Be-doped antipolar orthorhombic Pbca Hf0.5Zr0.5O2 with 9.38% Be on the cation sites and 4.69% charge-compensating O vacancies on the O sites, stress-free, one quasi-random Zr15Hf14Be3O61 cell | r2SCAN+rVV10 (remark: not checked against measurements) | relative energy with respect to the ferroelectric Pca2_1 phase -24.2 meV per formula unit
Cr-doped tetragonal (P42/nmc) Hf0.5Zr0.5O2 with Cr on 6.25% of cation sites and compensating vacancies on 1.56% of O sites, stress-free, one quasi-random Hf15Zr15Cr2O63 cell | GGA-PBEsol (remark: the same calculation in r2SCAN+rVV10 missed its lab check; the tetragonal cell is distorted, and is tetragonal only on average) | relative energy with respect to the ferroelectric Pca2_1 phase 38.9 meV per formula unit